At the PBEsol level, PtIr₅ (Cmmm, No. 65) shows a DOS within ~0.2 eV of EF of 0.996 states/eV per atom. According to optPBE-vdW, the (110) surface plane of AuLa₂Ge (Fm-3m, No. 225) (5.3 Å film) (remark: doubtful) has a DOS within ~0.2 eV of EF of 1.188 states/eV per atom. At the r2SCAN level, a film, in (001) orientation, of Zr₈Sc (about 9 Å thick, with Hf for the outermost Sc) shows a DOS within ~0.2 eV of EF of 1.355 states/eV per atom. According to GAM, Ti₂NbHfC₄ (Cm, No. 8) has a DOS within ~0.2 eV of EF of 0.254 states/eV per atom. At the r2SCAN level, the (010) surface plane of Mo₃TaTi (Fmm2, No. 42) (6.8 Å film) (remark: doubtful: the average over energy may be far from the value at the Fermi level itself, and can even change the other way) shows a DOS within ~0.2 eV of EF of 1.077 states/eV per atom. At the PBEsol level, Mn₃Zr₃Ge₂Si (P-62m, No. 189) shows a DOS within ~0.2 eV of EF of 0.902 states/eV per atom, a near-EF spin polarization of -15.45 %, a modulus of rigidity (Hill average) of 78.46 GPa, a modulus of elasticity (Hill average) of 184.4 GPa, an elastic tensor component C11 of 181.1 GPa and an elastic tensor component C12 of 34.19 GPa. According to r2SCAN, the (001) surface plane of VNbSi (Pnma, No. 62) (11.8 Å film) has a DOS within ~0.2 eV of EF of 0.598 states/eV per atom. At the HSE12s level, Zn₆AuPt₂ (C2/m, No. 12) shows a DOS within ~0.2 eV of EF of 0.217 states/eV per atom. In experiments on Fe3Si (Cu2MnAl type, Fm-3m), the ordered moment is 2.15 μB (for Fe, Fe II site). According to r2SCAN, Fe₃Si (P6₃/mmc, No. 194) has a DOS within ~0.2 eV of EF of 0.558 states/eV per atom, a near-EF spin polarization of -20.95 % and a largest local spin magnetic moment μ_spin of 2.517 μ_B. At the r2SCAN level, the (110) surface of MgInSnBi (P4mm) (12.2 Å film) shows a DOS within ~0.2 eV of EF of 0.438 states/eV per atom. At the BLYP level, the (100) surface plane of Cu₅Ag₂ (I4/mmm, No. 139) (6.9 Å film) (remark: doubtful) shows a DOS within ~0.2 eV of EF of 0.265 states/eV per atom. According to r2SCAN, the (010) surface plane of SnAuCa₄N₂ (Amm2, No. 38) (3.5 Å film) (remark: doubtful: the cells may differ in a second way, such as a distortion that only some of them made, so their differences needn't come from the stated change) has a DOS within ~0.2 eV of EF of 0.504 states/eV per atom. At the r2SCAN+SOC level, LaPtPdIn (R3m) shows a DOS within ~0.2 eV of EF of 0.498 states/eV per atom and a ⟨vF⟩ of 5.581 10⁵ m/s. According to HSE06, the (110) surface of HfZrGa2 (I41md) (5.4 Å film) has a DOS within ~0.2 eV of EF of 0.592 states/eV per atom. According to PBEsol, RhMo₂V₃ (P4/mmm, No. 123) has a DOS within ~0.2 eV of EF of 0.829 states/eV per atom. At the HSE12s level, the (001) surface of W2P3 (C2/m) (7.6 Å film) shows a DOS within ~0.2 eV of EF of 0.470 states/eV per atom.